Q: What does LDA give for C15 TiCo2 (Fd-3m)?
A: The density of states within about 0.2 eV of the Fermi energy is 1.319 states/eV per atom.

Q: What does AM05 give for YPt2Si2 (I4/mmm, No. 139)?
A: The density of states within about 0.2 eV of the Fermi energy is 0.567 states/eV per atom.

Task: estimate the LDA result for PdRuGe (P63/mmc, No. 194).
Answer: density of states within about 0.2 eV of the Fermi energy 0.784 states/eV per atom

Q: What does revPBE give for CuS2 (Pnnm, No. 58) (+1.5% strain applied along the [100] axis)?
A: The density of states within about 0.2 eV of the Fermi energy is 0.471 states/eV per atom, the strain energy Es is 1.055 meV per atom and the axial stress under uniaxial loading (tensile positive) is 1.273 GPa.